Calculated properties

BaSrCaWO6 [I-4] / r2SCAN meta-GGA (remark: doubtful: the cell and its end members may not have kept one structure) / energy of mixing from Ba2CaWO6 and Sr2CaWO6 in the I4/m structure 5.520 meV/atom